{"compound": "monoclinic Sb2RuAlO6", "space_group": "C2/m, no. 12", "method": "DFT (r2SCAN)", "magnetic moment [μB/atom]": 0.10}
{"compound": "CdZn2Te3", "space_group": "I-4m2", "system": "+4.5% shear strain between [001] and [110]", "method": "r2SCAN+D3(BJ)-ATM", "energy relative to the unstrained cell [meV/atom]": 5.159, "shear stress [GPa]": 1.214}